Computed values

Calculations on C18H10Cl2 (space group P-1) with r2SCAN+rVV10 yield an average net Bader charge per C atom of 0.00 e, an average net Bader charge per H atom of 0.06 e and an average net Bader charge per Cl atom of -0.25 e.